Simulation summary

thortveitite-type Y2Si2O7 was studied in DFT (LDA), where its calculated energy band gap equals 4.7 eV.